DFT results

Task: estimate the LAK result for CoPdSbAs (Pmm2, #25) (+2.4% biaxial strain parallel to (001), zero out-of-plane strain) (remark: doubtful: the k-mesh, or the interpolation on it, may be too coarse).
Answer: mean density of states in a window of roughly ±0.2 eV centred on E_F 0.574 states/eV per atom

Task: estimate the DFT-PBEsol result for NiSi (nickel silicide) (Pmmn, #59) (uniaxially strained by -0.75% along [100]).
Answer: mean density of states in a window of roughly ±0.2 eV centred on E_F 0.272 states/eV per atom, average Fermi velocity 5.900 10⁵ m/s, E_strain 0.180 meV per atom and uniaxial stress σ (positive in tension) -0.667 GPa

Q: What does DFT-PBE give for RuCuAl₄ intermetallic (P4/nmm, #129) ((001) biaxial strain, ε = +2%) (remark: without LO-TO splitting)?
A: The highest optical phonon frequency at Γ is 332 cm⁻¹.

Q: What does PW91 give for ordered Zr₀.₂₅Ti₁.₇₅N (Cm, #8) ((001) biaxial strain, ε = -1%)?
A: The volume per atom is 12.8 Å3/atom.

Q: What does PBE+D3(BJ) give for Ti₂VS₂Se₄ (P3m1, #156) (+1.5% strain along [1-100], no Poisson relaxation)?
A: The calculated band gap E_g is 0.00 eV.

Q: What does DFT (r2SCAN) give for W₂Mo intermetallic (Cmme, #67) ((001) biaxial strain, ε = +1.2%)?
A: The a-axis length is 3.206 Å, the length of lattice vector b is 4.546 Å, the lattice parameter c is 13.27 Å, the mass density is 15.93 g/cm3, the mean nearest-neighbour distance is 2.728 Å and the distance from tungsten to the closest atom in its first coordination shell is 2.728 Å.

Q: What does DFT-PBEsol give for InAlPAs (R3m, #160) (+3% biaxial strain parallel to (0001), zero out-of-plane strain)?
A: The calculated band gap E_g is 0.54 eV.

Q: What does GW (G₀W₀@PBE) give for CsKMgSe₂ (cesium potassium magnesium selenide) (P-4m2, #115)?
A: The calculated band gap E_g is 2.86 eV.

Q: What does optB88-vdW give for HgSiNP (P3m1, #156)?
A: The volume per atom is 17.8 Å3/atom.

Q: What does PET-MAD-S 1.6 (machine-learned potential) give for Ga₄Al₄N₇Sb (Pm, #6)?
A: The E_f is -0.84 eV/atom.

Task: estimate the GFN1-xTB (tight binding) result for ordered Ga₀.₇₅Al₀.₂₅N (Cm, #8) (uniaxially strained by +1.5% along [001]).
Answer: volume per atom 12.9 Å3/atom

Q: What does DFT-PBEsol give for γ-SnF₂?
A: The electron band mass is 0.66 m_e.